DFT results

| crystal | symmetry | case | theory | remark | ionization potential [eV] |
|---|---|---|---|---|---|
| CdHg4SSe4 | Imm2 | (100) surface, 8.6 Å film | r2SCAN | - | 5.65 |
| MnGe₄Se₅ | I4, No. 79 | (110) slab, 12.3 Å thick film | r2SCAN | - | 4.50 |
| Tl2O2ClBr | Pmm2 | sheet, 3 layers | MS1 | doubtful | 7.58 |
| CdZn₃Se₂Te₂ | Cm, No. 8 | (010) slab, 8.4 Å thick film | r2SCAN | - | 5.81 |
| tellurium disulfide | C2, No. 5 | sheet, number of layers: 4 | r²SCAN+D3(BJ) | - | 5.56 |
| Bi2Se2Te | Immm | (100) surface, 8.5 Å film | r2SCAN | - | 5.43 |
| MgPbSSe | P-6m2, No. 187 | (11-20) slab, 8.0 Å thick film | SCAN+rVV10 | - | 5.43 |
| Zn₅Se₂Te₃ | Imm2, No. 44 | (100) slab, 8.3 Å thick film | HSE12+SOC | - | 6.01 |
| Mg₂PbS₃ | - | (11-20) film, slab thickness of about 8 Å, indexed in the ordered cell, Pb atoms nearest the surface replaced with Zn | PBEsol | - | 5.75 |
| strontium hexafluorogermanate | Fm-3m, No. 225 | (110) slab, 5.9 Å thick film | HISS | - | 11.07 |
| HfZrS₂Se₂ | Cm, No. 8 | sheet, number of layers: 2 | HSE06+D3 | doubtful | 6.40 |
| InSbSe | Cm, No. 8 | sheet, 1 layer thick | HSE03 | doubtful | 5.52 |
| Na2CuF4 | P21/c | (010) surface, 4.6 Å film | r2SCAN | - | 6.18 |
| SbAsTe₃ | C2/m, No. 12 | sheet, 1 layer thick | rVV10 | - | 4.98 |
| Te₂SeO₇ | - | Bi(Te) in a sheet, 1 in every 8 substituted | HSE06 | - | 8.90 |
| SrMg₂F₆ | P-31m, No. 162 | (11-20) slab, 7.9 Å thick film | LDA | - | 8.40 |
| PbBi₂S₄ | R-3m, No. 166 | sheet, 1 layer thick | rVV10 | - | 6.57 |
| HfSeHBr | - | sheet | HSE06 | doubtful | 6.66 |
| CuSnSbSe₃ | P2₁/m, No. 11 | (010) slab, 4.0 Å thick film | r2SCAN | - | 5.12 |
| CuAlSeTe | Cc, No. 9 | (010) slab, 4.1 Å thick film | PBEsol | - | 5.68 |
| bismuth selenobromide | - | V(Bi)× in a sheet, 36-atom host supercell | mBEEF | doubtful | 7.06 |
| ScCuOS | P4/nmm, No. 129 | (100) slab, 14.4 Å thick film | OFR2 | doubtful: the cells may differ in a second way, such as a distortion that only some of them made, so their differences needn't come from the stated change | 4.05 |
| RuPSe | P21/c | (010) surface, 5.9 Å film | rev-vdW-DF2 | - | 5.08 |
| HfSnGe₂O₈ | Cmmm, No. 65 | (010) slab, 9.9 Å thick film | r²SCAN+rVV10 | - | 7.37 |
| HgPH₃ | P2₁/m, No. 11 | sheet, number of layers: 2 | rVV10 | - | 5.51 |
| HgGa2Se2 | - | (010) film, about 9 Å thick ({11-20} on the underlying hexagonal axes) | sX-LDA | - | 5.17 |
| silicon | P2₁/m, No. 11 | (110) slab, 9.7 Å slab, dangling bonds saturated with H | revTPSS | - | 4.81 |
| MgAg2GeS4 | I-4 | (100) surface, 5.6 Å film | r2SCAN | - | 5.92 |
| AuAsO3 | C2/m | (100) surface, 4.8 Å film | r2SCAN | - | 6.57 |
| InGa₄P₄As | R3m, No. 160 | (11-20) slab, 7.9 Å thick film | PBEsol+D3(BJ) | - | 5.22 |
| ZrSe₂Br₂ | P-1, No. 2 | sheet, 1 layer thick | HSE06+D3 | - | 6.46 |
| CsRbLa₂O₄ | P-6m2, No. 187 | (11-20) slab, 7.4 Å thick film | r2SCAN | - | 2.89 |